copper solute at the Σ7 CSL symmetric tilt boundary (321)[-111] in fcc aluminum, 1 solute atom per 1.19 nm² / DFT (r2SCAN) (remark: not checked against measurements) / segregation energy to the free surface, referenced to a substitutional solute in bulk Al, most favourable site on either fracture surface (negative favours segregation): -0.14 eV